DFT results

With MACE-MPA-0 (machine-learned potential), we obtain for SnGe4Pb in P21 a volume of 27.9 Å³/atom. Calculations on Nb3AsP2 in Cm (Cm ordering, 25% unlike pairs) with PET-OMAD-S (machine-learned potential) yield a formation energy of -0.98 eV/atom. Calculations on GeSi5 in P3m1 (+2.25% biaxial strain in the (0001) plane) with LDA yield a lowest optical phonon at the zone centre (negative if imaginary) of 82.87 cm⁻¹. With AM05+U, we obtain for LiZnSb in P63mc (+2.4% uniaxial strain along [010], other dimensions held) a calculated band gap of 0.34 eV. Calculations on SnGe7Si4 in Cm (biaxially strained by -2.25% in the (010) plane, cell otherwise fixed) with PBE (remark: doubtful) yield an energy relative to the unstrained cell of 13.48 meV/atom. With PBE, we obtain for Nb6Cr4Fe7C5 in C2/m a calculated gap between filled and empty bands at the mesh's k-points, which can be wider than the band gap (0 if under 0.1 eV) of 0.00 eV. Calculations on TaMoCo6 in P4/mmm with PBE yield a lattice constant a of 3.609 Å, a lattice constant c of 7.222 Å, a density of 11.13 g/cm³, a mean distance to the nearest neighbour of 2.527 Å, a shortest distance from Ta to its first shell of neighbours of 2.552 Å and a longest distance from Ta to its first shell of neighbours of 2.587 Å. With MACE-MPA-0+D3(BJ) (machine-learned potential), we obtain for ScInGa2O6 in R3 (biaxially strained by +1% in the (0001) plane) an energy relative to the unstrained cell of 2.485 meV/atom and a mean in-plane stress, positive in tension of 3.581 GPa.